Computed values

Task: estimate the HSE result for an O vacancy near the interface of Al2O3 on Ga-terminated GaAs(001) (5.9 Å into the amorphous Al2O3 from interface 2, the lower cation-terminated (001) face of GaAs against Al2O3, at a site bonded to 3 Al) (remark: one site in one model; one charge is only metastable; the glass itself may hold the carrier; includes a wider rearrangement of the stack; a lower structure may be missing; this method missed its lab check).
Answer: transition level above valence band of GaAs (+2/0) 1.58 eV, transition level below conduction band of GaAs (+2/0) -0.33 eV, transition level above valence band of amorphous Al2O3 (+2/0) 4.31 eV and transition level below conduction band of amorphous Al2O3 (+2/0) 1.13 eV